Calculated properties

## HfSe2/Mo0.75W0.25S2 van der Waals heterostructure
r²SCAN+rVV10 results
binding energy: 15.6 meV/Å²
spacing: 3.44 Å
interface dipole: -0.00551 eV

## Ag3Ru/Al2O3
r²SCAN with HSE06 band edges results
remark: a learned potential made the glass; doubtful
hole barrier: 4.17 eV

## MoO3(100) with an ErSb(100) overlayer
r²SCAN+rVV10 results
shortest distance across: 2.17 Å
interface dipole: -2.45 eV

## GaS(0001) on a NaInSe2(10-11) substrate, lattice match 2
r²SCAN+rVV10 with HSE06 band edges results
valence offset (film less substrate): -0.665 eV
conduction offset (film less substrate): -0.169 eV

## Ba2OTe(001) with a MgPd(100) overlayer
r²SCAN+rVV10 results
remark: this method failed a lab check: work of separation
work of separation: 1.19 J/m²

## AgIn5Se8(001) with a Pd3Sn(100) overlayer
r²SCAN+rVV10 results
shortest distance across: 2.47 Å
interface dipole: -0.268 eV

## rhombohedral LaAlO3(0001) with a Pt(111) overlayer
r²SCAN+rVV10 results
remark: this method failed a lab check: work of separation
work of separation: 1.02 J/m²

## PbI2(0001) [4H polytype] on a BaAl2O4(0001) substrate
r²SCAN+rVV10 with HSE06 band edges results
valence offset (film less substrate): 0.274 eV
conduction offset (film less substrate): -3.16 eV